First-principles data

We ran DFT (LDA) on orthorhombic MgAlInS4 [P222] and found that its hole mass (harmonic mean over directions) is 1.295 m_e.

When rhombohedral SrNiAuCd [R3m] is calculated with DFT (PBEsol), the elastic Debye temperature is 193.8 K.

When orthorhombic CaAuSi [Pmma] is calculated with DFT (r2SCAN), the density is 6.637 g/cm³, the mean distance to the nearest neighbour is 2.610 Å, the lattice constant a is 3.919 Å, the lattice constant b is 4.249 Å, the lattice constant c is 7.966 Å and the mean distance from the Ca site to its 14 nearest neighbours is 3.350 Å.

When tetragonal copper zinc tin sulphide (Cu2ZnSnS4) [I-4] (+2.4% (001) biaxial strain) is calculated with HISS, the theoretical band gap is 2.0 eV.

We ran DFT (PBEsol) on CdGa4P4Se [R3m] and found that its volume is 21 Å³ per atom.

We ran DFT (PBEsol) on L12 Ni3Co [Pm-3m] (+2.4% biaxial strain in the (001) plane) and found that its volume is 11 Å³ per atom.

When cubic ScIr2Ga [Fm-3m] is calculated with DFT (r2SCAN), the lowest optical phonon at the zone centre (negative if imaginary) is 156.1 cm⁻¹.

We ran DFT (PBEsol) on tetragonal BaAgGaSn2 [I4mm] (remark: without LO-TO splitting) and found that its highest zone-center phonon is 190 cm⁻¹.

When tetragonal AuB [P4/nmm] is calculated with rSCAN, the density of states within about 0.2 eV of the Fermi level is 0.305 states/eV per atom and the mean Fermi velocity is 6.660 10⁵ m/s.

When orthorhombic KAu2PSe4 [I222] (under 6 GPa pressure) is calculated with hybrid DFT (HSE06), the theoretical smallest direct gap is 0.660 eV.

When monoclinic Mg3CdS3Se [Cm] is calculated with DFT (LDA), the theoretical smallest direct gap is 2.088 eV.

When Zn5S2Se2Te [R3m] is calculated with AM05, the formation energy is -0.6 eV per atom.

We ran rVV10 on trigonal GeBiTe3 [P-31m] and found that its elastic constant C44 is 12.33 GPa and its Poisson's ratio (Hill average) is 0.289.

We ran DFT (PBEsol) on tetragonal YZrIr2Al [I-4m2] (uniaxial strain ε = +2.4% along [001]) and found that its theoretical band gap is 0.0 eV.

When trigonal LaScNi2Sn2 [P-3m1] is calculated with hybrid DFT (HSE06), the elastic constant C33 is 138.7 GPa, the elastic constant C44 is 48.26 GPa, the Poisson's ratio (Hill average) is 0.272, the longitudinal speed of sound in a polycrystal is 4.696 km/s, the transverse speed of sound in a polycrystal is 2.627 km/s and the elastic Debye temperature is 316.1 K.

When hexagonal caesium graphite (CsC8) [P6/mmm] is calculated with N12-SX, the density of states within about 0.2 eV of the Fermi level is 0.166 states/eV per atom.

When trigonal cuprous phosphate (Cu3PO4) [P-3m1] is calculated with r2SCAN+D3(BJ) (remark: doubtful: two programs disagree under rVV10), the lattice constant c is 5.140 Å.

We ran DFT (r2SCAN) on Li3Cu [Fm-3m] and found that its formation energy is 0.1 eV per atom.

We ran vdW-DF-cx on cubic IrRe3 [Pm-3m] and found that its volume is 14 Å³ per atom.

When tetragonal Ca2IrH5 [I4mm] is calculated with N12-SX, the lowest optical phonon at the zone centre (negative if imaginary) is 159.9 cm⁻¹.

When monoclinic Cd2Sn2As2BiSb [C2] is calculated with DFT (r2SCAN), the shortest distance from Bi to its first shell of neighbours is 2.883 Å and the longest distance from Bi to its first shell of neighbours is 2.892 Å.

We ran optB88-vdW on WMnFeAl [F-43m] and found that its volume is 13 Å³ per atom.

When orthorhombic LaYAuGe [Amm2] is calculated with mBEEF, the density of states within about 0.2 eV of the Fermi level is 0.597 states/eV per atom and the mean Fermi velocity is 2.978 10⁵ m/s.

When rhombohedral BaSrLaRuO6 [R3] is calculated with DFT (r2SCAN) (remark: not the ground state), the hole mass (harmonic mean over directions) is 3.155 m_e, the highest zone-centre vibration of the computed cell is 728.8 cm⁻¹ and the energy of mixing from Ba2LaRuO6 and Sr2LaRuO6 in the R-3 structure is 8.661 meV/atom.